Simulation summary

When Al1 F1 Na1 O4 P1 (space group #15) is calculated with derived from r²SCAN and from AFQMC on cohesion (with the RPA's size correction), the AFQMC cohesive energy density is 0.534 eV/Å³.
When Ca2 Mg1 O3 (space group #164) is calculated with derived from r²SCAN and from AFQMC on cohesion (with the RPA's size correction), the AFQMC cohesive energy density is 0.434 eV/Å³.
We ran derived from r²SCAN and from AFQMC on cohesion (with the RPA's size correction) on As1 Mg1 P1 Si1 (space group #24) and found that its AFQMC cohesive energy density is 0.165 eV/Å³.
We ran derived from r²SCAN and from AFQMC on cohesion (with the RPA's size correction) on Li2SrSiTe4 (space group I-42m) and found that its AFQMC cohesive energy density is 0.112 eV/Å³.
When calcite-type indium(III) borate (space group #167) is calculated with derived from r²SCAN and from AFQMC on cohesion (with the RPA's size correction), the AFQMC cohesive energy density is 0.543 eV/Å³.
We ran derived from r²SCAN and from AFQMC on cohesion (with the RPA's size correction) on MgO2 (space group Pa-3) and found that its AFQMC cohesive energy density is 0.455 eV/Å³.
We ran derived from r²SCAN and from AFQMC on cohesion (with the RPA's size correction) on chalcopyrite magnesium germanium diphosphide and found that its AFQMC cohesive energy density is 0.161 eV/Å³.
When Ruddlesden-Popper distrontium titanate is calculated with derived from r²SCAN and from AFQMC on cohesion (with the RPA's size correction), the AFQMC cohesive energy density is 0.441 eV/Å³.